{"compound": "Rb2Li2HfTe4", "space_group": "C222", "method": "r2SCAN+rVV10", "magnetic moment per atom [μ_B/atom]": 0.00}
{"compound": "CaCu5Al7", "space_group": "Imm2", "method": "DFT-r2SCAN", "magnetic moment per atom [μ_B/atom]": 0.00}
{"compound": "Ni13Fe2O16", "space_group": "C2/m", "method": "DFT-HSE06", "magnetic moment per atom [μ_B/atom]": 0.26}
{"compound": "silver metaantimonate (AgSbO3)", "space_group": "Pmma", "method": "DFT-r2SCAN", "magnetic moment per atom [μ_B/atom]": 0.00}